We ran PBE+D3(BJ) on TaMoS3Se in P3m1 and found that its ΔEf is -0.98 eV per atom.
We ran DFT-PBE on TaNb2Ru3 in P4/mmm, No. 123 (remark: without LO-TO splitting) and found that its highest Γ-point phonon frequency is 206 1/cm.
When 3R-LiTiS2 in R-3m is calculated with DFT-PBE, the product of resistivity and electron mean free path along the c direction is 113.3 10⁻¹⁶ Ω m².
When Pb2ZrSnO6 in I4/m (at 8 GPa) is calculated with DFT (LDA), the calculated lowest direct bandgap is 2.287 eV.